{"compound": "CdMg4Te5", "space_group": "P3m1", "system": "holes", "method": "HSE06 + SOC", "highest power factor over relaxation time (300 K) [×10¹⁰ W/(m K² s)]": 1.4, "highest power factor over relaxation time (600 K) [×10¹⁰ W/(m K² s)]": 4.9, "highest power factor over relaxation time (900 K) [×10¹⁰ W/(m K² s)]": 11}
{"compound": "HgIrP2O8", "space_group": "C2/m", "method": "r2SCAN meta-GGA", "sizes of spin moments (with spin-orbit coupling, Ir) [μB]": 0.35, "net spin moment (with spin-orbit coupling) [μB per formula unit]": 0.79}
{"compound": "ErGa2/β-Ga2O3(010) stack", "method": "r2SCAN meta-GGA", "interface energy [J/m²]": -0.15}
{"compound": "Ba3Pt", "space_group": "Cmcm", "method": "r²SCAN+rVV10", "field gradient Vzz (Pt) [×10²¹ V/m²]": -24.1, "field gradient's asymmetry (Pt)": 0.41}
{"compound": "Cd2HgO3", "space_group": "R-3m", "system": "vacant O site (Va(O)), 3b lattice site, (x, y, z) = (0, 0, 0.5), host decomposition phases as chemical reservoirs", "method": "r²SCAN with HSE06 band edges", "remark": "further charges may be stable", "formation energy with Fermi level in mid gap [eV]": 0.21}
{"compound": "RuVAs", "space_group": "Pnma", "method": "r²SCAN + SOC", "orbital moments (spins along a, V) [μB]": -0.001, "orbital moments (spins along a, Ru) [μB]": 0.007, "orbital moments (spins along c, V) [μB]": -0.005, "orbital moments (spins along c, Ru) [μB]": 0.010}
{"compound": "PtPd5Zr6", "space_group": "P-1", "method": "r2SCAN meta-GGA", "field gradient Vzz (Pt) [×10²¹ V/m²]": -17.7, "field gradient's asymmetry (Pt)": 0.96}
{"compound": "AgBa2SbO6", "space_group": "I4/m", "system": "holes", "method": "HSE06 + SOC", "Seebeck coefficient at 300 K (doping 1e+18 per cm³) [μV/K]": 708, "Seebeck coefficient at 300 K (doping 1e+19 per cm³) [μV/K]": 510, "Seebeck coefficient at 300 K (doping 1e+20 per cm³) [μV/K]": 320, "Seebeck coefficient at 300 K (doping 1e+21 per cm³) [μV/K]": 165}
{"compound": "aluminium orthovanadate", "space_group": "I-4", "system": "vanadium on the Al site", "method": "r²SCAN with HSE06 band edges", "remark": "further charges may be stable", "zero phonon line (hole capture at charge 0) [eV]": 2.89, "relaxation energy (hole capture at charge 0) [eV]": 0.73, "mean phonon energy (hole capture at charge 0) [meV]": 118, "lower bound on the Huang Rhys factor (hole capture at charge 0)": 6.2, "classical barrier to nonradiative capture (hole capture at charge 0) [eV]": 1.60, "emission peak if radiative (hole capture at charge 0) [eV]": 2.16}
{"compound": "Nb2Co2AlSb", "space_group": "I-42d", "method": "GW (G0W0 from r²SCAN)", "computed least direct gap [eV]": 0.89, "computed band gap with spin-orbit coupling [eV]": 0.88, "computed least direct gap with spin-orbit coupling [eV]": 0.88}
{"compound": "In2Au2Se3S", "space_group": "C2", "method": "r²SCAN+rVV10", "field gradient Vzz (Au) [×10²¹ V/m²]": -40.3, "field gradient's asymmetry (Au)": 0.26, "quadrupole coupling size (Au) [MHz]": 533, "highest NQR line (Au) [MHz]": 269}
{"compound": "potassium metatitanate", "space_group": "Cmcm", "system": "Ti-site Nb (Nb(Ti))", "method": "r²SCAN with HSE06 band edges", "remark": "further charges may be stable", "classical barrier to nonradiative capture (hole capture at charge 0) [eV]": 2.56}
{"compound": "1L-Bi2Te3/1L-GeH", "method": "r²SCAN+rVV10 with HSE06 band edges", "remark": "unreliable, as it has next to no gap; this method failed a lab check: barrier for holes", "hole barrier from the lower sheet into the upper [eV]": 0.415}
{"compound": "Pt6PdNi2Ca3", "space_group": "R-3m", "method": "r2SCAN meta-GGA", "field gradient Vzz (Pt) [×10²¹ V/m²]": -23.7, "field gradient's asymmetry (Pt)": 0.26}
{"compound": "IrYC2", "space_group": "Amm2", "system": "193Ir Mössbauer spectrum", "method": "r2SCAN meta-GGA", "quadrupole splitting (Ir) [mm/s]": 9.01, "field gradient Vzz (Ir) [×10²¹ V/m²]": 58.1, "field gradient's asymmetry (Ir)": 0.18}
{"compound": "Ba3Au2", "space_group": "R-3c", "method": "r2SCAN meta-GGA", "quadrupole coupling size (Au) [MHz]": 14.6, "highest NQR line (Au) [MHz]": 7.32}